Compound & Symmetry & Method & G [GPa] & Modulus of elasticity [GPa] \\
\hline
ZnSbO3 & R3 & r2SCAN+rVV10 & 40 & 108 \\